Simulation summary

DFT (PBEsol) predicts that monoclinic Ga7SbAs8 (Pm, no. 6) has a formation energy from the elements of -0.18 eV per atom.
DFT-LDA gives monoclinic Ti4VCrC4 (C2/m, no. 12) a unit-cell edge length a of 14.09 angstrom, a lattice parameter b of 2.966 angstrom, a lattice parameter c of 5.126 angstrom, a mass density of 5.352 g/cc, a mean distance to the closest neighbouring atom of 2.039 angstrom and a lattice angle β of the conventional cell of 97.34 deg.
DFT-LDA predicts that monoclinic ordered Ge0.5Si0.5O2 (C2, no. 5) (remark: doubtful) has a directional harmonic mean hole mass ⟨1/m_h*⟩⁻¹ of 4.516 m_e.
PBE+D3(BJ) gives BiSb3S6 (R3m) a mass density of 5.292 g/cc, a mean distance to the closest neighbouring atom of 2.720 angstrom, a unit-cell edge length a of 3.912 angstrom, a lattice parameter c of 54.45 angstrom and an average distance from the S site to its first coordination shell of 2.787 angstrom.
rSCAN gives CrFePtNi (Pmm2) a formation energy from the elements of -0.16 eV per atom.
DFT (PBE) gives trigonal ScCuTe2 (P3m1, no. 156) (remark: doubtful: the gap is so narrow that the bands may be inverted) a CBM effective mass of 0.58 m_e.
PBE+D3 predicts that Sb2SSeTe (R3m) (-0.75% biaxial strain in the (0001) plane) has a cell volume per atom of 27.9 Å³ per atom.
DFT (r2SCAN) predicts that HfTa2C2Si (P-3m1) (at 2.5 GPa) has a relative volume change of -1.107 %.
DFT (PBE) gives InGaTe2 (I4/mcm) (+2.4% biaxial strain in the (001) plane) (remark: without LO-TO splitting) an ω_max(Γ) of 209 cm^-1.
PBE+D3(BJ) gives Ga4Te2SeS (P3m1) (remark: without LO-TO splitting) an ω_max(Γ) of 295 cm^-1.
DFT-LDA gives tetragonal ScTiN2 (P4/mmm, no. 123) (under 15 GPa) a N(E) within ~0.2 eV of E_F of 0.261 states/eV per atom and an average Fermi velocity of 7.149 10⁵ m/s.
DFT (PBEsol) gives tetragonal BaIn2 (P4/nmm, no. 129) (uniaxial strain ε = -3% along [110]) (remark: without LO-TO splitting) an ω_max(Γ) of 133 cm^-1.
DFT (PBE) gives tetragonal strontium magnesium tungstate (uniaxial strain ε = -0.8% along [001]) an E_strain of 0.470 meV/atom and a uniaxial tensile stress (negative in compression) of -1.488 GPa.
DFT (r2SCAN) gives orthorhombic Li2CaV2O7 (Cmcm, no. 63) a net magnetic moment μ of 0.00 Bohr magnetons per atom.
DFT-LDA predicts that cubic dicobalt phosphide (Fm-3m, no. 225) ((001) biaxial strain, ε_∥ = +2.25%, ε_⊥ = 0) (remark: doubtful) has a N(E) within ~0.2 eV of E_F of 0.559 states/eV per atom.
r²SCAN0 predicts that ScAlBN3 (P3m1) has a calculated minimum direct band gap of 5.120 eV.
DFT (r2SCAN) predicts that TiAl (P4/nmm) (+2% uniaxial strain along [110]) (remark: doubtful) has an E_strain of 1.671 meV/atom.
rigid-ion Morse (force field) gives orthorhombic ordered Ba0.5Sr0.5TiO3 (Amm2, no. 38) (remark: doubtful) a cell volume per atom of 12.4 Å³ per atom.
PET-OMat-S (machine-learned potential) predicts that orthorhombic W2Co3Ni3 (Pmmm, no. 47) has a bulk modulus K of 248 GPa.
DFT (PBE) gives cubic Ni2AgSn (Fm-3m, no. 225) a formation energy from the elements of -0.03 eV per atom.
DFT (PBE) gives VMn (Pm-3m) (+5.4% shear strain between [001] and [110]) an average Fermi velocity of 4.865 10⁵ m/s, an E_strain of 10.50 meV/atom and a stress in shear of 5.092 GPa.
HSE06@PBE predicts that monoclinic AuNaTe4 (P2/c, no. 13) (under 4 GPa) has a calculated electronic band gap of 0.65 eV.
DFT (PBEsol) predicts that trigonal Mg3SiGe2N6 (P31m, no. 157) (P31m-type order, 33% pairs of dissimilar atoms) has a cell volume per atom of 11.6 Å³ per atom.
DFT (r2SCAN) predicts that ScAlN2 (P3m1) (remark: doubtful) has a CBM effective mass of 0.79 m_e.